Computed values

electron-impact ion-pair formation from gas-phase AlBrI giving AlBr⁺ and I⁻ was studied in ωB97M-V//ωB97X-D3(BJ) (remark: not checked against measurements), where its thermodynamic threshold energy at 0 K equals 7.54 eV.
Within CCSD(T)//ωB97X-D3(BJ), the gas-phase ion-pair dissociation e⁻ + Si₂H₅Cl → SiH₂ClSiH₂⁺ (rearranged) + H⁻ + e⁻ (parent molecule: chlorodisilane) (remark: not checked against measurements) is found to have a thermodynamic threshold energy at 0 K of 10.31 eV.
dissociative electron attachment to gas-phase SeOBr₂ yielding SeBr₂⁻ + O was studied in ωB97M-V//ωB97X-D3(BJ) (remark: not checked against measurements), where its thermodynamic threshold energy at 0 K equals 0.92 eV.
the ionizing electron–Rh(PF₃)₃ collision producing Rh(PF₃)₂ + PF₃⁺ + 2e in the gas phase was studied in B2GP-PLYP-D3(BJ)//ωB97X-D3(BJ) (remark: not checked against measurements), where its thermodynamic threshold energy at 0 K equals 12.70 eV.